Relaxed structures from a DFT study of a free-standing (001) film of 6 cation layers cut from polar orthorhombic (Pca21) ZrO2; polar axis c, 1×2 cell, with 2 × (OH⁻ added on the positive face and H⁺ added on the negative face), doped with 2 In for Zr and 1 O vacancy per 53 Å² cell

They can include metastable forms, forms that only their symmetry keeps from distorting, and reference structures, such as a clean host or a free molecule. Many lattices were held, and may come from another functional. Learned potentials proposed many of the starting structures, and made any amorphous part.

A film (4 H, 2 In, 49 O and 22 Zr atoms), relaxed in r2SCAN+rVV10:
77
Lattice="5.0622 0 0 0 10.5463 0 0 0 30.4" pbc="T T F"
H 1.501 1.926 7.001
O 2.114 1.284 7.388
H 3.428 4.784 7.416
O 2.67 4.161 7.453
O 4.639 6.004 8.097
O 0.559 8.639 8.173
O 0.241 3.217 8.315
O 4.366 0.576 8.667
Zr 3.512 2.442 8.7
Zr 1.142 4.925 8.759
Zr 1.134 10.476 8.78
Zr 4.036 7.733 8.909
O 2.337 6.52 9.763
O 2.741 9.201 9.781
O 2.152 1.302 10.012
O 2.652 3.855 10.004
O 0.36 4.638 10.707
O 4.693 7.232 10.702
O 0.416 9.852 10.744
O 4.507 2.075 10.827
Zr 3.687 0.215 11.144
Zr 3.604 5.367 11.235
Zr 1.472 8.089 11.177
Zr 1.275 2.772 11.318
O 2.318 6.633 12.424
O 2.788 9.257 12.414
O 2.289 1.329 12.512
O 2.696 3.999 12.518
O 4.655 0.612 13.148
O 4.628 5.885 13.14
O 0.45 8.505 13.137
O 0.389 3.266 13.227
Zr 3.743 7.716 13.738
Zr 1.341 10.324 13.737
Zr 3.69 2.399 13.762
Zr 1.319 5.089 13.788
O 2.317 1.191 15.028
O 2.739 3.842 15.021
O 2.33 6.499 14.999
O 2.748 9.116 15.019
O 4.694 7.203 15.624
O 4.662 1.919 15.673
O 0.397 4.58 15.678
O 0.383 9.834 15.655
Zr 3.697 0.121 16.298
Zr 1.367 2.755 16.273
Zr 3.692 5.411 16.267
Zr 1.357 8.052 16.292
O 2.741 3.996 17.533
O 2.318 6.638 17.54
O 2.338 1.353 17.553
O 2.731 9.274 17.604
O 4.66 5.926 18.146
O 4.69 0.628 18.219
O 0.394 3.274 18.15
O 0.382 8.548 18.225
Zr 3.74 2.432 18.793
Zr 1.314 5.077 18.761
Zr 3.709 7.701 18.867
Zr 1.36 10.346 18.884
O 2.727 3.872 20.006
O 2.298 6.404 20.036
O 2.302 1.316 20.05
O 2.776 9.135 20.182
O 4.583 7.117 20.745
O 4.743 2.02 20.752
O 0.323 4.538 20.751
O 0.463 9.848 20.857
In 3.742 0.222 21.231
In 1.314 7.957 21.225
Zr 1.508 2.829 21.308
Zr 3.562 5.32 21.303
O 2.574 4.076 22.548
O 2.423 1.179 22.645
O 2.491 6.925 22.659
H 1.992 6.414 23.307
H 2.853 1.598 23.399

A film (4 H, 2 In, 49 O and 22 Zr atoms), relaxed in r2SCAN+rVV10:
77
Lattice="5.0622 0 0 0 10.5463 0 0 0 30.4" pbc="T T F"
H 1.515 1.931 7.023
O 2.126 1.289 7.414
H 3.437 4.792 7.442
O 2.679 4.168 7.478
O 4.648 6.012 8.121
O 0.568 8.648 8.2
O 0.251 3.223 8.345
O 4.375 0.583 8.702
Zr 3.521 2.45 8.727
Zr 1.152 4.932 8.784
Zr 1.144 10.483 8.807
Zr 4.044 7.74 8.933
O 2.346 6.529 9.788
O 2.75 9.208 9.805
O 2.161 1.311 10.038
O 2.662 3.864 10.029
O 0.37 4.649 10.733
O 4.701 7.242 10.727
O 0.428 9.861 10.773
O 4.514 2.085 10.857
Zr 3.697 0.223 11.169
Zr 1.481 8.097 11.202
Zr 1.285 2.781 11.343
Zr 3.613 5.376 11.26
O 2.327 6.641 12.449
O 2.798 9.265 12.438
O 2.297 1.336 12.534
O 2.705 4.008 12.542
O 4.663 0.619 13.175
O 4.635 5.893 13.166
O 0.459 8.512 13.164
O 0.399 3.274 13.251
Zr 3.699 2.408 13.784
Zr 1.328 5.098 13.812
Zr 3.752 7.724 13.764
Zr 1.351 10.332 13.76
O 2.326 1.2 15.046
O 2.747 3.851 15.043
O 2.336 6.509 15.024
O 2.756 9.124 15.042
O 4.671 1.926 15.694
O 0.403 4.589 15.698
O 4.701 7.215 15.654
O 0.397 9.841 15.686
Zr 3.709 0.129 16.315
Zr 1.374 2.764 16.293
Zr 3.699 5.418 16.293
Zr 1.366 8.058 16.321
O 2.349 1.353 17.561
O 2.747 4.001 17.555
O 2.32 6.643 17.565
O 2.739 9.283 17.621
O 0.401 3.277 18.17
O 4.666 5.934 18.165
O 4.7 0.632 18.253
O 0.393 8.564 18.284
Zr 3.743 2.44 18.821
Zr 1.317 5.078 18.789
Zr 3.711 7.703 18.894
Zr 1.387 10.368 18.893
O 2.296 1.34 20.034
O 2.725 3.879 20.027
O 2.3 6.411 20.061
O 2.768 9.153 20.197
O 4.719 2.022 20.803
O 0.32 4.537 20.767
O 4.585 7.127 20.757
O 0.49 9.891 21.037
In 3.718 0.234 21.29
Zr 3.561 5.318 21.329
In 1.313 7.957 21.254
Zr 1.508 2.834 21.352
H 1.481 0.357 22.266
O 2.166 0.992 22.583
O 2.58 4.065 22.557
O 2.505 6.926 22.673
H 2.032 6.469 23.377

A film (4 H, 2 In, 49 O and 22 Zr atoms), relaxed in r2SCAN+rVV10:
77
Lattice="5.0622 0 0 0 10.5463 0 0 0 30.4" pbc="T T F"
H 1.524 1.959 7.006
O 2.135 1.317 7.397
H 3.447 4.82 7.428
O 2.689 4.195 7.464
O 4.657 6.037 8.096
O 0.566 8.68 8.172
O 0.259 3.248 8.322
O 4.381 0.613 8.695
Zr 3.528 2.479 8.712
Zr 1.157 4.957 8.765
Zr 1.152 10.51 8.788
Zr 4.051 7.764 8.91
O 2.354 6.553 9.767
O 2.754 9.233 9.77
O 2.164 1.34 10.02
O 2.668 3.891 10.019
O 0.375 4.675 10.71
O 4.707 7.267 10.705
O 4.521 2.118 10.839
O 0.437 9.886 10.755
Zr 3.706 0.253 11.143
Zr 3.62 5.401 11.244
Zr 1.493 8.119 11.176
Zr 1.289 2.811 11.329
O 2.34 6.667 12.431
O 2.81 9.29 12.396
O 2.305 1.368 12.514
O 2.713 4.038 12.544
O 4.656 5.915 13.139
O 0.473 8.535 13.138
O 4.665 0.653 13.156
O 0.404 3.305 13.236
Zr 3.769 7.744 13.735
Zr 1.362 10.362 13.724
Zr 3.702 2.441 13.771
Zr 1.333 5.12 13.811
O 2.326 1.237 15.031
O 2.36 6.519 15.004
O 2.769 9.151 14.974
O 2.756 3.873 15.075
O 4.706 7.219 15.639
O 0.406 9.866 15.63
O 4.691 1.971 15.662
O 0.412 4.615 15.709
Zr 3.723 0.17 16.262
Zr 1.366 2.8 16.32
Zr 3.706 5.429 16.31
Zr 1.396 8.074 16.251
O 2.36 6.666 17.541
O 2.758 9.304 17.515
O 2.338 1.397 17.56
O 2.751 4.037 17.632
O 4.683 0.683 18.148
O 0.409 8.586 18.129
O 4.707 5.939 18.222
O 0.402 3.303 18.251
Zr 3.762 7.742 18.789
Zr 1.335 10.383 18.762
Zr 3.724 2.458 18.88
Zr 1.375 5.105 18.893
O 2.315 1.161 20.047
O 2.321 6.623 20.045
O 2.745 9.178 20.001
O 2.795 3.893 20.199
O 4.761 7.326 20.747
O 0.34 9.839 20.746
O 4.601 1.873 20.758
O 0.482 4.611 20.866
In 1.33 2.717 21.236
In 3.759 5.529 21.233
Zr 3.58 0.077 21.307
Zr 1.525 8.132 21.305
O 2.592 9.376 22.546
O 2.437 6.486 22.644
O 2.506 1.679 22.668
H 2.007 1.169 23.316
H 2.868 6.912 23.394

A film (4 H, 2 In, 49 O and 22 Zr atoms), relaxed in r2SCAN+rVV10:
77
Lattice="5.0622 0 0 0 10.5463 0 0 0 30.5" pbc="T T F"
H 1.7 2.017 6.979
O 2.304 1.377 7.383
H 3.597 4.892 7.414
O 2.84 4.267 7.456
O 4.809 6.11 8.067
O 0.727 8.748 8.206
O 0.414 3.318 8.301
O 4.537 0.675 8.713
Zr 3.683 2.559 8.709
Zr 1.318 0.045 8.787
Zr 1.302 5.029 8.752
Zr 4.194 7.826 8.895
O 2.498 6.629 9.759
O 2.916 9.306 9.758
O 2.314 1.427 10.003
O 2.811 3.972 10.011
O 0.506 4.757 10.69
O 4.85 7.353 10.696
O 4.676 2.201 10.795
O 0.631 9.982 10.787
Zr 3.887 0.333 11.108
Zr 1.638 8.178 11.153
Zr 1.429 2.907 11.317
Zr 3.752 5.478 11.264
O 2.45 6.754 12.419
O 2.958 9.364 12.373
O 2.488 1.452 12.467
O 2.822 4.124 12.541
O 4.82 0.707 13.119
O 4.774 6.011 13.129
O 0.504 3.364 13.218
O 0.575 8.655 13.222
Zr 1.568 10.471 13.578
Zr 3.835 2.473 13.824
Zr 1.439 5.182 13.819
Zr 3.868 7.816 13.779
O 2.313 1.278 14.995
O 2.488 6.534 14.971
O 2.736 9.263 15.005
O 2.825 3.9 15.062
O 4.775 1.898 15.61
O 0.473 4.665 15.722
O 4.733 7.372 15.653
Zr 1.439 2.762 16.268
Zr 3.744 5.522 16.287
In 3.702 0.128 16.378
In 1.447 8.171 16.353
O 0.528 10.052 17.01
O 2.767 4.072 17.578
O 2.241 6.637 17.569
O 2.551 1.422 17.68
O 2.864 9.191 17.849
O 0.318 3.228 18.031
O 4.609 6.081 18.193
Zr 1.241 5.065 18.627
Zr 1.413 10.399 18.917
Zr 3.675 2.667 19.04
Zr 3.537 7.652 19.092
O 0.256 8.672 19.397
O 4.872 0.964 19.734
O 2.222 3.844 20.038
O 2.067 6.381 20.082
O 2.399 1.337 20.232
O 2.547 9.165 20.469
O 4.712 3.897 20.599
O 4.431 6.767 20.983
Zr 0.947 7.954 21.299
Zr 3.167 5.117 21.386
Zr 3.755 0.247 21.537
Zr 1.19 2.534 21.546
O 0.027 9.42 22.221
O 4.621 1.779 22.357
O 2.163 3.894 22.6
O 2.1 6.729 22.635
O 2.096 0.774 22.702
H 1.365 0.152 22.868
H 1.846 6.458 23.521

A film (4 H, 2 In, 49 O and 22 Zr atoms), relaxed in r2SCAN+rVV10:
77
Lattice="5.0622 0 0 0 10.5463 0 0 0 30" pbc="T T F"
H 1.3 2.054 6.978
O 1.917 1.406 7.352
O 2.474 4.277 7.415
H 3.232 4.901 7.381
O 4.441 6.115 8.058
O 0.351 8.751 8.15
O 0.041 3.332 8.257
O 4.168 0.697 8.635
Zr 0.94 0.048 8.74
Zr 3.317 2.561 8.661
Zr 0.943 5.033 8.719
Zr 3.82 7.842 8.861
O 2.129 6.631 9.707
O 2.539 9.319 9.711
O 1.957 1.42 9.983
O 2.458 3.971 9.971
O 0.17 4.758 10.672
O 4.461 7.349 10.674
O 0.214 9.963 10.687
O 4.33 2.202 10.78
Zr 3.504 0.357 11.097
Zr 1.249 8.198 11.09
Zr 3.417 5.46 11.202
Zr 1.098 2.888 11.313
O 2.579 9.369 12.317
O 2.125 6.748 12.357
O 2.124 1.45 12.494
O 2.529 4.12 12.488
O 4.498 0.716 13.098
O 0.26 8.594 13.054
O 0.202 3.401 13.193
O 4.471 6.05 13.188
Zr 3.491 7.887 13.544
Zr 1.161 10.4 13.734
Zr 3.525 2.495 13.761
Zr 1.167 5.198 13.805
O 2.681 9.21 14.912
O 2.17 1.248 15.028
O 2.531 3.882 14.96
O 2.311 6.65 14.984
O 0.202 9.786 15.521
O 4.522 2.006 15.688
O 0.306 4.769 15.666
Zr 3.57 0.109 16.239
Zr 1.257 2.878 16.246
In 3.569 5.535 16.329
In 1.309 8.06 16.336
O 4.492 7.431 17.002
O 2.753 4.001 17.511
O 2.234 1.432 17.559
O 2.441 9.338 17.631
O 2.145 6.564 17.828
O 4.7 0.563 18.009
O 0.392 3.434 18.139
Zr 3.762 2.43 18.566
Zr 3.592 7.71 18.9
Zr 1.453 5.01 19.043
Zr 1.363 0.078 19.053
O 4.767 6.05 19.383
O 0.042 8.926 19.868
O 2.948 3.768 19.968
O 2.854 1.246 20.056
O 2.557 9.211 20.166
O 2.461 6.479 20.463
O 0.348 1.148 20.622
O 0.569 4.037 20.895
Zr 4.022 5.202 21.342
Zr 1.946 2.618 21.419
Zr 3.97 10.282 21.36
Zr 1.262 8.054 21.531
O 5.024 6.69 22.212
O 0.418 9.605 22.431
O 3.01 3.908 22.497
O 2.649 0.916 22.6
O 2.971 8.601 22.603
H 3.672 7.995 22.895
H 2.003 0.32 23.022

A film (4 H, 2 In, 49 O and 22 Zr atoms), relaxed in r2SCAN+rVV10:
77
Lattice="5.0622 0 0 0 10.5463 0 0 0 30.2" pbc="T T F"
H 1.486 2.293 6.991
O 2.204 1.639 7.112
H 0.763 7.482 7.142
O 0.054 6.8 7.324
O 1.94 8.774 7.294
O 0.137 3.554 7.626
O 4.642 0.479 7.857
Zr 3.85 2.295 8.331
In 3.597 7.871 8.288
Zr 1.443 10.438 8.271
In 0.994 5.181 8.505
O 2.722 3.856 9.397
O 2.337 6.515 9.357
O 2.395 1.205 9.635
O 2.806 9.215 9.661
O 4.738 7.108 10.129
O 0.407 9.774 10.098
O 4.76 1.914 10.225
O 0.364 4.537 10.423
Zr 1.446 2.754 10.834
Zr 3.641 5.41 10.788
Zr 1.351 8.068 10.801
Zr 3.768 0.112 10.861
O 2.319 6.61 12.031
O 2.373 1.35 12.133
O 2.776 3.974 12.07
O 2.75 9.256 12.153
O 4.732 0.625 12.727
O 4.66 5.9 12.724
O 0.375 8.549 12.662
O 0.444 3.23 12.794
Zr 1.332 5.051 13.338
Zr 3.72 7.683 13.349
Zr 3.745 2.42 13.385
Zr 1.388 10.33 13.389
O 2.748 3.829 14.635
O 2.339 6.445 14.61
O 2.363 1.178 14.662
O 2.77 9.081 14.705
O 4.706 1.893 15.249
O 4.72 7.15 15.184
O 0.396 9.812 15.22
O 0.388 4.552 15.286
Zr 3.736 0.099 15.915
Zr 1.371 2.755 15.89
Zr 3.7 5.412 15.901
Zr 1.355 7.995 15.892
O 2.359 1.364 17.178
O 2.739 3.993 17.176
O 2.35 6.647 17.189
O 2.763 9.282 17.343
O 0.332 8.506 17.609
O 4.753 0.699 17.705
O 0.361 3.283 17.795
O 4.667 5.971 17.833
Zr 3.716 2.391 18.413
Zr 1.321 5.09 18.4
Zr 1.321 10.302 18.435
Zr 3.748 7.754 18.596
O 2.33 1.177 19.713
O 2.663 3.785 19.656
O 2.264 6.378 19.714
O 4.955 9.49 19.753
O 2.442 9.112 20.087
O 0.188 4.364 20.439
O 4.758 1.681 20.454
O 4.607 7.015 20.458
Zr 3.767 0.023 21.021
Zr 1.463 2.746 20.959
Zr 3.443 5.257 20.969
Zr 0.928 8.201 21.179
O 2.501 3.979 22.19
O 2.275 1.08 22.258
O 2.244 6.895 22.282
O 4.891 9.429 22.288
H 2.333 1.208 23.209
H 2.135 6.64 23.202

A film (4 H, 2 In, 49 O and 22 Zr atoms), relaxed in r2SCAN+rVV10:
77
Lattice="5.0622 0 0 0 10.5463 0 0 0 30.2" pbc="T T F"
H 1.487 2.287 7.001
H 1.28 8.035 7.037
O 2.202 1.622 7.115
O 1.962 8.741 7.207
O 0.059 6.792 7.39
O 0.18 3.499 7.628
O 4.649 0.48 7.87
Zr 3.845 2.328 8.34
In 3.675 7.798 8.34
Zr 1.424 10.476 8.291
In 0.945 5.231 8.452
O 2.725 3.853 9.39
O 2.318 6.52 9.411
O 2.372 1.203 9.631
O 2.805 9.22 9.571
O 0.419 9.765 10.083
O 4.746 1.906 10.221
O 4.698 7.143 10.291
O 0.35 4.541 10.383
Zr 3.764 0.102 10.84
Zr 1.432 2.771 10.824
Zr 3.632 5.398 10.801
Zr 1.375 8.046 10.808
O 2.373 1.339 12.115
O 2.767 3.961 12.066
O 2.306 6.592 12.059
O 2.76 9.241 12.11
O 4.734 0.606 12.705
O 0.402 8.537 12.691
O 0.44 3.223 12.771
O 4.646 5.859 12.762
Zr 3.74 7.663 13.34
Zr 3.746 2.404 13.37
Zr 1.336 5.04 13.355
Zr 1.395 10.321 13.374
O 2.374 1.166 14.649
O 2.755 3.813 14.629
O 2.349 6.437 14.619
O 2.789 9.073 14.679
O 4.72 1.881 15.227
O 4.732 7.143 15.185
O 0.418 9.809 15.218
O 0.401 4.538 15.293
Zr 3.75 0.088 15.902
Zr 1.382 2.738 15.887
Zr 3.711 5.404 15.898
Zr 1.372 7.989 15.879
O 2.375 1.351 17.168
O 2.752 3.981 17.17
O 2.361 6.638 17.187
O 2.777 9.27 17.325
O 0.346 8.493 17.601
O 4.768 0.689 17.692
O 0.376 3.268 17.793
O 4.677 5.958 17.829
Zr 3.729 2.379 18.408
Zr 1.334 5.079 18.393
Zr 1.333 10.289 18.421
Zr 3.761 7.741 18.586
O 2.675 3.774 19.649
O 2.341 1.165 19.703
O 2.274 6.366 19.71
O 4.968 9.481 19.742
O 2.455 9.099 20.072
O 4.768 1.67 20.444
O 0.2 4.353 20.435
O 4.617 7.005 20.449
Zr 3.778 0.01 21.009
Zr 1.474 2.734 20.95
Zr 3.454 5.245 20.964
Zr 0.941 8.188 21.167
O 2.284 1.064 22.247
O 2.513 3.966 22.182
O 2.255 6.886 22.275
O 4.903 9.417 22.277
H 2.339 1.19 23.198
H 2.153 6.641 23.199

A film (4 H, 2 In, 49 O and 22 Zr atoms), relaxed in r2SCAN+rVV10:
77
Lattice="5.0622 0 0 0 10.5463 0 0 0 30.2" pbc="T T F"
H 3.793 0.174 7.03
H 3.583 4.974 6.999
O 2.868 4.309 7.112
O 3.11 0.879 7.201
O 5.012 9.476 7.386
O 4.889 6.184 7.628
O 0.42 3.166 7.858
Zr 3.646 2.615 8.284
Zr 1.224 5.01 8.336
In 1.397 10.482 8.335
In 4.127 7.917 8.45
O 2.342 6.54 9.386
O 2.754 9.206 9.41
O 2.265 1.36 9.562
O 2.695 3.885 9.628
O 4.653 1.905 10.075
O 0.321 4.585 10.213
O 0.375 9.825 10.289
O 4.717 7.232 10.385
Zr 3.698 0.187 10.8
Zr 1.307 2.785 10.837
Zr 3.637 5.456 10.816
Zr 1.44 8.084 10.801
O 2.321 1.382 12.091
O 2.696 4.026 12.115
O 2.299 6.64 12.063
O 2.77 9.28 12.063
O 4.685 0.683 12.677
O 0.348 3.29 12.721
O 4.638 5.898 12.737
O 0.439 8.546 12.777
Zr 3.742 7.714 13.34
Zr 1.34 10.358 13.338
Zr 3.671 2.46 13.368
Zr 1.318 5.088 13.375
O 2.316 1.212 14.633
O 2.333 6.485 14.619
O 2.7 3.852 14.654
O 2.768 9.13 14.654
O 4.669 1.936 15.213
O 4.705 7.179 15.19
O 0.386 9.871 15.212
O 0.353 4.578 15.289
Zr 3.709 0.142 15.883
Zr 1.327 2.777 15.899
Zr 3.673 5.449 15.912
Zr 1.343 8.049 15.858
O 2.338 1.398 17.162
O 2.708 4.03 17.181
O 2.317 6.692 17.183
O 2.74 9.321 17.307
O 0.31 8.544 17.586
O 4.732 0.747 17.678
O 0.333 3.322 17.797
O 4.634 6.006 17.833
Zr 3.685 2.428 18.408
Zr 1.296 5.135 18.397
Zr 1.293 10.337 18.406
Zr 3.725 7.797 18.578
O 2.298 1.216 19.696
O 2.636 3.827 19.652
O 2.235 6.421 19.711
O 4.929 9.533 19.73
O 2.417 9.152 20.058
O 4.728 1.723 20.438
O 0.161 4.406 20.441
O 4.58 7.058 20.442
Zr 3.739 0.062 21
Zr 1.436 2.786 20.95
Zr 3.416 5.298 20.965
Zr 0.905 8.241 21.156
O 2.251 1.118 22.244
O 2.475 4.018 22.183
O 2.22 6.945 22.271
O 4.867 9.471 22.266
H 2.32 1.253 23.193
H 2.125 6.717 23.201

A film (4 H, 2 In, 49 O and 22 Zr atoms), relaxed in r2SCAN+rVV10:
77
Lattice="5.0622 0 0 0 10.5463 0 0 0 30.2" pbc="T T F"
H 3.744 0.161 6.983
O 3.079 0.855 7.2
O 2.894 4.267 7.228
H 4.114 5.523 7.235
O 5.043 9.382 7.396
O 4.848 6.128 7.537
O 0.433 3.125 7.901
Zr 3.623 2.634 8.251
Zr 1.36 4.905 8.323
In 1.367 10.475 8.358
In 4.09 7.906 8.484
O 2.37 6.537 9.342
O 2.736 9.21 9.439
O 2.246 1.356 9.565
O 2.696 3.867 9.683
O 4.631 1.902 10.122
O 0.335 4.573 10.228
O 4.745 7.192 10.35
O 0.35 9.809 10.298
Zr 3.68 0.196 10.812
Zr 3.663 5.426 10.845
Zr 1.438 8.083 10.813
Zr 1.279 2.768 10.86
O 2.305 1.368 12.112
O 2.308 6.634 12.06
O 2.762 9.272 12.083
O 2.696 4.016 12.15
O 4.673 0.672 12.703
O 4.643 5.897 12.742
O 0.34 3.283 12.754
O 0.426 8.534 12.775
Zr 3.661 2.447 13.388
Zr 1.32 5.078 13.391
Zr 3.732 7.711 13.358
Zr 1.329 10.348 13.355
O 2.329 6.476 14.631
O 2.305 1.201 14.653
O 2.695 3.843 14.68
O 2.755 9.119 14.674
O 4.659 1.926 15.239
O 4.698 7.168 15.204
O 0.372 9.855 15.226
O 0.348 4.572 15.309
Zr 3.699 0.132 15.903
Zr 1.318 2.768 15.918
Zr 3.666 5.437 15.931
Zr 1.334 8.037 15.878
O 2.328 1.387 17.183
O 2.7 4.02 17.203
O 2.309 6.68 17.2
O 2.731 9.31 17.327
O 0.301 8.534 17.605
O 4.723 0.734 17.698
O 0.324 3.311 17.818
O 4.626 5.997 17.852
Zr 3.677 2.417 18.428
Zr 1.288 5.124 18.417
Zr 1.285 10.327 18.426
Zr 3.717 7.786 18.598
O 2.29 1.205 19.717
O 2.628 3.816 19.673
O 2.228 6.409 19.729
O 4.92 9.521 19.75
O 2.409 9.14 20.079
O 4.72 1.712 20.459
O 0.153 4.395 20.461
O 4.572 7.047 20.462
Zr 3.731 0.051 21.02
Zr 1.427 2.775 20.971
Zr 3.408 5.287 20.985
Zr 0.896 8.23 21.176
O 2.466 4.008 22.204
O 2.243 1.107 22.264
O 2.211 6.933 22.291
O 4.859 9.46 22.286
H 2.306 1.235 23.215
H 2.11 6.697 23.217

A film (4 H, 2 In, 49 O and 22 Zr atoms), relaxed in r2SCAN+rVV10:
77
Lattice="5.0622 0 0 0 10.5463 0 0 0 30.2" pbc="T T F"
H 1.42 2.266 7.008
H 4.231 5.475 7.009
O 2.151 1.616 7.1
O 4.758 6.207 7.352
O 0.166 3.505 7.657
O 0.779 8.68 7.783
O 4.519 0.584 8.063
Zr 3.756 2.386 8.363
In 4.049 7.896 8.437
Zr 1.287 10.483 8.356
In 1.116 5.148 8.549
O 2.43 6.607 9.335
O 2.735 3.939 9.414
O 2.859 9.288 9.438
O 2.309 1.307 9.667
O 4.671 2.051 10.309
O 4.809 7.17 10.285
O 0.497 9.909 10.307
O 0.409 4.607 10.457
Zr 1.485 8.121 10.743
Zr 3.762 0.205 10.821
Zr 3.672 5.445 10.822
Zr 1.407 2.787 10.901
O 2.354 6.657 12.015
O 2.384 1.371 12.144
O 2.791 4.009 12.073
O 2.827 9.282 12.052
O 4.737 0.66 12.735
O 0.478 8.548 12.714
O 0.477 3.263 12.835
O 4.665 5.904 12.764
Zr 3.791 7.73 13.334
Zr 1.406 10.349 13.349
Zr 3.76 2.448 13.392
Zr 1.366 5.104 13.359
O 2.778 3.876 14.632
O 2.378 6.498 14.598
O 2.378 1.218 14.651
O 2.814 9.133 14.652
O 4.752 7.199 15.185
O 0.438 9.866 15.209
O 4.72 1.947 15.253
O 0.431 4.606 15.3
Zr 3.766 0.144 15.894
Zr 1.399 2.794 15.884
Zr 3.732 5.46 15.895
Zr 1.396 8.049 15.864
O 2.389 1.404 17.165
O 2.773 4.034 17.166
O 2.379 6.692 17.172
O 2.795 9.323 17.307
O 0.368 8.548 17.59
O 4.782 0.74 17.69
O 0.398 3.322 17.793
O 4.693 6.012 17.827
Zr 3.747 2.434 18.4
Zr 1.354 5.135 18.385
Zr 1.353 10.344 18.411
Zr 3.783 7.798 18.578
O 2.696 3.831 19.642
O 2.361 1.22 19.696
O 2.295 6.423 19.699
O 4.987 9.535 19.732
O 2.475 9.156 20.059
O 4.788 1.727 20.439
O 0.221 4.41 20.431
O 4.638 7.061 20.44
Zr 1.495 2.79 20.943
Zr 3.798 0.067 20.999
Zr 3.476 5.301 20.955
Zr 0.961 8.245 21.157
O 2.307 1.122 22.241
O 2.537 4.021 22.175
O 2.276 6.945 22.265
O 4.924 9.474 22.267
H 2.37 1.255 23.191
H 2.182 6.709 23.192
